Relaxed structures from a DFT study of the gas-phase protolysis GeH2(OCH3)2 + CH3OH → GeH(OCH3)3 + H2

They can include metastable forms and fragments. Learned potentials proposed many of the starting structures.

A free molecule (3 C, 1 Ge, 10 H and 3 O atoms, singlet), relaxed in ωB97X-D3(BJ):
17
pbc="F F F"
C 1.322 -0.734 -1.92
H 2.418 -0.814 -1.795
H 1.112 -0.529 -2.981
H 0.873 -1.708 -1.654
O 0.778 0.325 -1.149
Ge 0.99 0.267 0.607
H 2.442 0.34 1.069
O 0.077 1.636 1.221
C -1.055 2.129 0.517
H -0.814 2.362 -0.533
H -1.89 1.408 0.53
H -1.385 3.051 1.02
O 0.355 -1.274 1.191
C -1.025 -1.548 1.003
H -1.343 -1.378 -0.042
H -1.203 -2.607 1.251
H -1.652 -0.927 1.665
